First-principles data

Formula & Symmetry & System & Functional & Remark & ZPE-uncorrected E$_{bind}$(P_i–vacancy) with attraction taken as positive [eV] & Zero-point-corrected vacancy binding energy E$_{bind}$ of interstitial P (ZPE from r2SCAN, positive when binding is favorable) [eV] \\
\hline
IrO2 & P42/mnm & P trapped at a vacancy of O, P next to 3 Ir and 1 O & RPBE on rescaled r²SCAN geometries & not checked against measurements & 2.74 & 2.77 \\